Simulation summary

[r²SCAN+rVV10 shifted to the HSE06 gap] C16H14O2 (space group P21212, No. 18): refractive index n (λ → ∞) = 1.78, ε_inf = 3.17, index of refraction at 589 nm = 1.83, birefringence Δn at long wavelengths = 0.301, birefringence at 589 nm = 0.349, reciprocal dispersive power = 21
[DFT (r2SCAN)] BaPdIn3 (space group I4mm, No. 107): PDOS(EF) of barium 5d orbitals per eV per atom of Ba = 0.56, PDOS(EF) of palladium 4d orbitals per eV per atom of Pd = 0.23, PDOS(EF) of indium 5s orbitals per eV per atom of In = 0.063, PDOS(EF) of indium 5p orbitals per eV per atom of In = 0.44